V4GeSn3 (No. 215) by HSE06 (remark: not the ground state) -> E_form 0.90 eV per atom
CuAuAg4 (No. 12) by r²SCAN+SOC -> E_form 0.02 eV per atom